Calculated properties

| compound | space group | system | functional | result |
|---|---|---|---|---|
| Ti3P-type Ta3Si(110) | - | - | r2SCAN | Ead of H using r²SCAN -1.02 eV; Ead of S using r²SCAN -2.66 eV; hydrogen adsorption energy minus sulfur adsorption energy with the r2SCAN meta-GGA functional 1.63 eV |
| Co8Ge3As5(011) | Pm, no. 6 | slab: large | r2SCAN | Ead of H using r²SCAN -0.39 eV; Ead of S using r²SCAN -1.27 eV; hydrogen adsorption energy minus sulfur adsorption energy with the r2SCAN meta-GGA functional 0.88 eV |
| RhIn2 | Fddd | (011) surface, slab: large | r2SCAN | Ead of H using r²SCAN -0.42 eV; Ead of S using r²SCAN -1.01 eV; hydrogen adsorption energy minus sulfur adsorption energy with the r2SCAN meta-GGA functional 0.59 eV |
| MgNi2H3(001) | Cmce, no. 64 | - | r2SCAN | Ead of H using r²SCAN -0.57 eV |